DFT results

triclinic SrRuF6(1 -1 0) surface (P-1), terminated by F over F and F, from the bulk band edges
functional: HSE06
electron affinity: 6.03 eV

cubic Mg<sub>3</sub>ZnO<sub>4</sub> (Pm-3m), holmium-on-zinc substitution (Ho<sub>Zn</sub>), under the most favorable growth conditions for the defect
functional: r²SCAN with HSE06 band edges
midgap formation energy: 1.22 eV

monoclinic Sc<sub>2</sub>OCl<sub>3</sub> (C2/m)
functional: r²SCAN+rVV10
monolayer thickness between outermost atomic centers: 5.12 Å
basal spacing of the crystal: 7.38 Å
shortest interlayer contact: 3.38 Å

HfS3 (Cmcm), As on S's site, site 8g at 0.2 0.91 0.25
functional: HSE06
(0/−) acceptor level above the valence band: 1.25 eV
(0/−) acceptor level below the conduction band: 0.54 eV